[r2SCAN+rVV10] a-TiO2 with a surface OH coverage of 4.1 per nm², reaction butanal → butanal* (bound by its C and its O), 1.46 nm² periodic slab model (remark: this method missed its lab check on barriers; one patch of a glass that a learned potential made): activation barrier relative to the adsorbed state = 0.39 eV, ΔE_TS (vs. separated reactants) = -0.84 eV
[rev-vdW-DF2//r2SCAN+rVV10] α-cristobalite SiO2(101) slab with a surface concentration of 4.9 F atoms per nm², ligand transfer F* + Ga(CH3)3 → CH3* + GaF(CH3)2, which hands CH3 to a top Si atom (originally bonded to 3 O and 1 F), in-plane supercell area: 1.63 nm2 (remark: r2SCAN+rVV10 missed its lab check on barriers): E_a from the adsorbed state = 0.98 eV, apparent activation barrier relative to the separated reactants = 0.66 eV, reverse reaction barrier with the products still adsorbed = 0.92 eV, max_(i<j) (E_j − E_i) along the reaction path, including desorption = 0.98 eV
[rev-vdW-DF2//r2SCAN+rVV10] 4H-SiC(000-1), otherwise H-terminated, reaction SiH4(g) → SiH3* + H* (dissociative adsorption) at two neighbouring top atoms (bare C and bare C), 0.98 nm² simulation cell (remark: r2SCAN+rVV10 missed its lab check on barriers; a spin crossing wasn't calculated; its electronic state is in doubt): E_a from the adsorbed state = 0.05 eV, relative energy of the transition state (zero = separated reactants) = -0.21 eV, ΔE‡_rev = 4.16 eV, ΔE‡_overall, largest rise from any state to a subsequent one = 0.05 eV
[HSE06-D3(BJ)//r2SCAN+rVV10] α-Al2O3(0001), hydroxylated, 15.3 bridging OH groups/nm², reaction O-H* + SiHCl3 → O-SiHCl2* + HCl (first ligand exchange), 1.37 nm² simulation cell (remark: r2SCAN+rVV10 missed its lab check on barriers): E_a from the adsorbed state = 0.48 eV, relative energy of the transition state (zero = separated reactants) = -0.10 eV, ΔE‡_overall, largest rise from any state to a subsequent one, desorption step included = 0.68 eV
[HSE06-D3(BJ)//r2SCAN+rVV10] β-Si3N4(0001) with 6.0 Si-H/nm² and 6.0 NH/nm², reaction N-H* + SiMe3(NMe2) → N-SiMe3* + HNMe2 (SiMe3(NMe2) = (dimethylamino)trimethylsilane), 1.50 nm² periodic slab model (remark: r2SCAN+rVV10 missed its lab check on barriers): activation barrier relative to the adsorbed state = 2.08 eV, ΔE_TS (vs. separated reactants) = 1.39 eV
[r2SCAN+rVV10] Si0.5Ge0.5(100)-2×1 capped with one F per dimer atom, etch step F2(g) → F (on a further Ge) + F (on its neighbour Ge and a further Ge), with the surface's Ge-Ge parted (the first reaction of F2 near the Si-Ge back bond of (*Ge)2SiF2; once the site has reacted with 1 F2), at a site where one Ge atom starts bonded to Si at 2.37, Ge at 2.43, Ge at 2.44, Ge at 2.44 Å, 1.22 nm² cell (remark: this method missed its lab check on barriers; another bond may react more easily; one random arrangement of the alloy): E_a from the adsorbed state = 0.05 eV, apparent activation barrier relative to the separated reactants = -0.19 eV, activation barrier in the reverse direction = 4.49 eV, max_(i<j) (E_j − E_i) along the reaction path = 0.05 eV
[rev-vdW-DF2 on r2SCAN+rVV10 geometries] Hf2Si2O5N2 with an amorphous structure, reaction Si-N + HF → Si-F + H-N of one molecule with one Si-N bond, cleavage of one typical 1.7 Å bond between the attacked Si (bonded to 2 O, 2 N) and N (bonded to 3 Si, at 122° and 123° to the cleaved bond) (remark: barely checked against measurements; a learned potential made the glass; other bonds change too; probably about 0.2 eV too low, to judge by coupled cluster on molecules; the search is unsure in glasses with a metal; includes the molecule's move from another atom, where it may react more easily; the attacked bond doesn't fully break; a higher saddle may lie on the way): energy barrier relative to the most stable pre-reaction complex at the bond = 1.77 eV
[r2SCAN+rVV10] amorphous SiO2 with one OH group to six Si (modelled as Si36O75H6), reaction Si-OH + H2 → Si-H + H2O of one molecule with one Si-OH bond, at the bond with the lowest transition state found (remark: barely checked against measurements; the glass is a bond-switching model; probably about 0.2 eV too low, to judge by coupled cluster on molecules): energy barrier relative to the most stable pre-reaction complex at the bond = 2.15 eV
[RPBE//r2SCAN+rVV10] clean (110) face of AlAs, reaction Bi (adatom) + As (top layer) → Bi (top layer) + As (adatom) (an adatom's exchange into the top layer), 1.36 nm² simulation cell (remark: not checked against measurements; a lower path may exist): E_a = 1.60 eV, ΔE‡_rev = 0.72 eV
[r2SCAN+rVV10] bare Mo(110) slab, reaction C2F3O* → CF3* + CO* at a full inhibitor layer of CF3COOH (bound by CF3COOH → C2OF3* + O* + ½ H2; 3.9 per nm²), 1.54 nm² periodic slab model (remark: this method missed its lab check on layers' densities and losses): E_a = 1.89 eV
[rev-vdW-DF2//r2SCAN+rVV10] (100)-oriented β-ZrF4 surface, ligand transfer F* + AlCl(CH3)2 → Cl* + AlF(CH3)2, which hands Cl to a top Zr atom (originally bonded to 6 F), in-plane supercell area: 1.54 nm2 (remark: r2SCAN+rVV10 missed its lab check on barriers; a higher saddle may lie on the way; a lower path may exist): E_a from the adsorbed state = 0.25 eV, apparent activation barrier relative to the separated reactants = -1.15 eV, reverse reaction barrier with the products still adsorbed = 0.21 eV, max_(i<j) (E_j − E_i) along the reaction path, including desorption = 1.44 eV
[r2SCAN+rVV10] Si(100)-2×1:H, with a single H on every dimer atom, reaction Si-H* + HfCp2Me2 → Si-Hf(C5H5)2Me* + CH4 (HfCp2Me2 = bis(cyclopentadienyl)dimethylhafnium), 1.18 nm² periodic slab model (remark: this method missed its lab check on barriers): activation barrier relative to the adsorbed state = 0.94 eV, ΔE_TS (vs. separated reactants) = 0.42 eV
[rev-vdW-DF2//r2SCAN+rVV10] hydroxylated monoclinic ZrO2(-111), with 4.5 bridging OH per nm², reaction Mo(CO)6 → MoC6O6* (in which its C bonds to the surface's O), 1.33 nm² cell (remark: r2SCAN+rVV10 missed its lab check on barriers): activation barrier relative to the adsorbed state = 0.87 eV, ΔE_TS (vs. separated reactants) = 0.37 eV
[ωB97M-V//r2SCAN+rVV10] bare monoclinic WO3(001), etch step NF3(g) → 2 F (each on 1 W) + NF (on 1 O) (NF3 breaking its N-F bond), 1.08 nm² cell (remark: not checked against measurements): E_a from the adsorbed state = 1.35 eV, apparent activation barrier relative to the separated reactants = 0.88 eV, activation barrier in the reverse direction = 2.91 eV, max_(i<j) (E_j − E_i) along the reaction path = 1.35 eV
[rev-vdW-DF2//r2SCAN+rVV10] clean (100) surface of TiN, reaction [C5H7O2]* + Ru(EtCp)2 → EtCp* + [C5H7O2]Ru(EtCp)* (Ru(EtCp)2 = bis(ethylcyclopentadienyl)ruthenium) at a full inhibitor layer of acetylacetone (enol) (bound by Hacac → C5H7O2* + ½ H2; 3.4 per nm²), less one molecule per cell,, 1.78 nm² periodic slab model (remark: not checked against measurements; a structure isn't fully relaxed; from a constrained structure, not a true saddle; its electronic state is in doubt): activation barrier relative to the adsorbed state = 4.90 eV
[optB88-vdW//r2SCAN+rVV10] OH-covered wurtzite CoO(0001) (5.7 bridging OH/nm²) as a model for the native oxide on Co, reaction O-H* + SiMe3(NMe2) → O-SiMe3* + HNMe2 (SiMe3(NMe2) = (dimethylamino)trimethylsilane), 1.40 nm² periodic slab model (remark: r2SCAN+rVV10 missed its lab check on barriers; a lower path may exist; the saddle may be that of another motion; this method nearly closes the oxide's gap): activation barrier relative to the adsorbed state = 0.74 eV, ΔE_TS (vs. separated reactants) = -0.14 eV
[RPBE//r2SCAN+rVV10] clean AlN(000-1)-(2×2) surface with Al adatoms, reaction Ga(C2H5)3(g) → Ga(C2H5)2* + C2H5* (dissociative adsorption; Ga(C2H5)2 goes to the N rest atom and C2H5 to the Al adatom) at an adatom and the nearest rest atom (bare Al and bare N), 1.00 nm² simulation cell (remark: r2SCAN+rVV10 missed its lab check on barriers): E_a from the adsorbed state = 0.06 eV, relative energy of the transition state (zero = separated reactants) = -1.13 eV, ΔE‡_rev = 1.22 eV
[rev-vdW-DF2//r2SCAN+rVV10] hydroxylated m-HfO2(-111) (2.3 terminal OH nm⁻², 2.3 bridging OH nm⁻²), reaction O-H* + O-HfCl3* → (O)2HfCl2* + HCl (later ligand exchange; following O-H* + HfCl4 → O-HfCl3* + HCl; the grafted Hf is bonded to two O and one OH of the surface), 1.31 nm² simulation cell (remark: r2SCAN+rVV10 missed its lab check on barriers): E_a = 1.40 eV, reverse activation barrier measured from the adsorbed final state = 0.02 eV, ΔE‡_overall, largest rise from any state to a subsequent one, desorption step included = 1.78 eV
[r2SCAN+rVV10] clean Si(001)-2×1, with one As atom in the nearest like top site that isn't bonded to the site, reaction Si2H6(g) → Si2H5* + H* (dissociative adsorption) at the two atoms of one dimer (bare Si and bare Si), 2.36 nm² cell (remark: this method missed its lab check on barriers): E_a from the adsorbed state = 0.18 eV, relative energy of the transition state (zero = separated reactants) = -0.42 eV, ΔE‡_rev = 2.19 eV, ΔE‡_overall, largest rise from any state to a subsequent one = 0.18 eV
[rev-vdW-DF2//r2SCAN+rVV10] otherwise hydrogen-covered germanium (001)-(2×1) surface, reaction SiH3CH3(g) → SiH3* + CH3* (dissociative adsorption) at the two atoms of one dimer (bare Ge and bare Ge), 2.56 nm² simulation cell (remark: r2SCAN+rVV10 missed its lab check on barriers): E_a from the adsorbed state = 1.59 eV, relative energy of the transition state (zero = separated reactants) = 1.15 eV, ΔE‡_rev = 2.37 eV, ΔE‡_overall, largest rise from any state to a subsequent one = 1.59 eV
[rev-vdW-DF2//r2SCAN+rVV10] bare W(110) slab, reaction RuCpEt(CO)2 → C9H9O2Ru* + H* (by C-H scission; RuCpEt(CO)2 = dicarbonyl(cyclopentadienyl)(ethyl)ruthenium), 1.13 nm² periodic slab model (remark: r2SCAN+rVV10 missed its lab check on barriers): activation barrier relative to the adsorbed state = 0.17 eV, ΔE_TS (vs. separated reactants) = -3.73 eV
[optB88-vdW//r2SCAN+rVV10] a-Ta2O5 with a surface OH coverage of 4.7 per nm², reaction O-H* + MoCl5 → O-MoCl4* + HCl, 1.27 nm² periodic slab model (remark: r2SCAN+rVV10 missed its lab check on barriers; a higher saddle may lie on the way; includes a surface proton's move; one patch of a glass that a learned potential made; other bonds change too; the slab has a lower form): activation barrier relative to the adsorbed state = 0.34 eV
[HSE06-D3(BJ)//r2SCAN+rVV10] H-terminated GaN(0001) apart from the reaction site, reaction CH3* + H* → CH2* + H2(g) (elimination from an adsorbed fragment; the group's H leaves with the other site's H) at two neighbouring top atoms (Ga-CH3 and Ga-H), fractional H surface coverage 0.75, slab supercell with 1.05 nm² surface area per side (remark: not checked against measurements): E_a = 2.46 eV, reverse activation barrier measured from the adsorbed final state = 0.56 eV
[RPBE//r2SCAN+rVV10] bare (010) surface of α-MoO3, ligand transfer O* + NbCl5 → O-NbCl4* + Cl*, which hands Cl to a top Mo atom (originally bonded to 6 O), in-plane supercell area: 1.29 nm2 (remark: not checked against measurements; no saddle was found; the slab may be too thin): E_a from the adsorbed state = 1.33 eV, max_(i<j) (E_j − E_i) along the reaction path = 1.82 eV